Computed values

LAK on r2SCAN geometries predicts that an O atom (bonded to 1 In and 3 Zn at 1.96 to 2.15 Å) in non-crystalline In-Zn oxide of metal composition In:Zn = 1:2 (undefected host, quenched structure no. 1) (remark: such values missed their lab check; a learned potential made the glass) has a ¹⁷O quadrupole coupling constant (C_Q) of -1.16 MHz.